Calculated properties

compound  symmetry  case  method  remark  result  experimental value
InAl2NAs2  Imm2  lattice parameters set to InAl2NP2 values  r2SCAN meta-GGA  -  average nearest-neighbor distance ⟨dNN⟩ 2.083 Å; mean bond length between the As site and its 4 nearest neighbours 2.428 Å  -
Rb2AuAs  Cmcm  -  PET-OMAD-S+D3(BJ) (machine-learned potential)  -  lowest optical-branch frequency at the BZ center (negative for an imaginary mode) 49.41 cm^-1  -
ordered SrS0.8Se0.2  C2/m  -  DFT (PBEsol)  -  mean bond length between the Sr site and its 6 nearest neighbours 3.008 Å  -
InGa3AsSb3  P3m1  -  HSE06 hybrid DFT  -  ΔEf -0.23 eV per atom  -
LiScRhSb  F-43m  -  HSE06 hybrid DFT  -  calculated Eg (direct) 1.483 eV  -
CoNi3Mn2  P2/m  -  DFT (PBEsol)  not the ground state  magnetization M 1.31 μB per atom  -
A15 niobium-germanium  -  uniaxial strain ε = -1.5% along [110]  HSE06 hybrid DFT  -  calculated E_gap 0.00 eV  unstrained Nb3Ge (A15, Pm-3n): band gap = 0 eV (a metal, no gap)
ordered K2Se0.5Te0.5  R-3m  -  r2SCAN meta-GGA  -  calculated E_gap 2.41 eV  -